* hydroxylated anatase TiO2(001), with 4.7 terminal OH per nm², surface Ti atom (bonded to 6 O; 1.5 Å below the adsorbate-free surface's top heavy atom) beside reacted NF3 (split into NO (with O from the slab, with no bond to the surface) and 3 × F (on Ti)), coverage 0.78 per nm²: r2SCAN on r2SCAN+rVV10 geometries (remark: the real surface's full reconstruction is left out; other products may be lower) ground-state QTAIM charge of Ti 2.35 e, net Bader charge of the core-ionized titanium atom, core-hole charge included 2.15 e
* TiN(111), with a full layer of NH in the places of the next N, surface Ti atom (bonded to 3 N, and to O and C of the adsorbate; 0.8 Å above the adsorbate-free surface's top heavy atom) beside intact adsorbed hexafluoroacetylacetone (enol), coverage 1.08 per nm²: r2SCAN on r2SCAN+rVV10 geometries (remark: an idealized termination; a bond of the surface opens) ground-state QTAIM charge of Ti 2.01 e, net Bader charge of the core-ionized titanium atom, core-hole charge included 1.69 e